First-principles data

alpha′-Ag3In [Pm-3m], Ni substituting for Ag, 16.7% Ni / r2SCAN+SOC / density of states within about 0.4 eV of the Fermi level 0.375 states/eV per atom
rhombohedral Sc₄Ag₂ZnAl [R3̄m, no. 166], neutral aluminum vacancy (V_Al), 32-atom cell / LDA / density of states within about 0.4 eV of the Fermi level 1.055 states/eV per atom
perovskite SrFeO₃ / r²SCAN / density of states within about 0.4 eV of the Fermi level 0.165 states/eV per atom / spin polarisation near the Fermi level 11.16 % / largest spin moment on one atom 3.291 μB; vs expt.: ordered moment = 2.7 μB (cubic perovskite, for Fe, 77 K, stoichiometric, helical order)
orthorhombic Sr₂RuCo₃Ge₄ [C222, no. 21] / HSE / density of states within about 0.4 eV of the Fermi level 0.257 states/eV per atom